crystal	case	functional	remark	C_Q(¹⁷O) [MHz]
InGaZnO4 (amorphous, quench rate = 270 K/ps)	O atom (bonded to 2 In and 1 Zn; to 2 In and 2 Zn without the defect; 3.41 Å from the defect) at an O vacancy holding two H (charge +2; as one H on metal and a hydroxyl; the missing O was bonded to 1 In, 1 Ga and 2 Zn; nearest metals Ga at 1.8 Å, Zn at 2.1 Å, In at 2.3 Å, Zn at 2.5 Å and Zn at 3.3 Å)	HSE06 on r2SCAN geometries	such values missed their lab check; a learned potential made the glass	4.73